Computed values

Calculations on Se substituted for the threefold N of a dangling bond backed by two Ga and one Al, near the interface of Si3N4 with the polar faces of Al0.25Ga0.75N (1.1 Å inside Al0.25Ga0.75N from interface 2, Si3N4/Al0.25Ga0.75N on the (000-1) N face) with DFT-HSE06 (remark: one site in one model; not checked against measurements) yield a passivation reaction energy (negative if exothermic) exchanging atoms with trigonal Se and N2 molecules (Fermi level at mid-gap of Al0.25Ga0.75N) of -0.99 eV.